First-principles data

IrWO4 (No. 47), [100] axis strained uniaxially by +0.5% / PBE / longest distance from W to its first shell of neighbours: 2.061 Å